Calculated properties

crystal; symmetry; method; result
AgCaTe₃Y; #12; r²SCAN+rVV10; formation energy -1.32 eV per atom
Mg₂Sr₂Zn; #15; r²SCAN; "unscreened plasma energy of free electrons 3.21 eV; least unscreened plasma energy over polarisations 2.19 eV; lowest plasmon 9.46 eV; plasmonic quality −ε1/ε2 at 633 nm 0.89; sunlight absorbed by an opaque piece 30 %; daylight through a 10 nm film 39 %"
Sb₅Sc₆Se; #12; r²SCAN; "shear modulus 44.4 GPa; Young's modulus 111 GPa; Poisson ratio 0.25; density 5.39 g/cm³; hydrostatic bulk modulus 72.4 GPa; universal anisotropy index 0.69"
CoMoO₆Sr₂; #225; r²SCAN+U; electron effective mass 1.90 electron masses
Ga₂Sc₃; #140; r²SCAN; "magnetisation 0.030 T; spin polarisation at Fermi level 26 %"
AlCu; #63; r²SCAN; "mean Bader charge (Cu) -1.51 e; mean Bader charge (Al) 1.51 e"
Y3Pt2; P4/mbm; r²SCAN; "interband ε2 (0.5 eV) 78; interband ε2 (0.75 eV) 68; interband ε2 (1 eV) 47; interband ε2 (1.25 eV) 27; interband ε2 (1.5 eV) 27; interband ε2 (2 eV) 15"
Ga₈RuU₂; #123; r²SCAN; "plasma frequency 3.16 eV; rms Fermi velocity 4.62 ×10⁵ m/s; resistivity times mean free path 25.0 ×10⁻¹⁶ Ω m²; lowest plasma frequency 2.31 eV; highest plasma frequency 3.50 eV; resistivity times mean free path along best axis 21.0 ×10⁻¹⁶ Ω m²"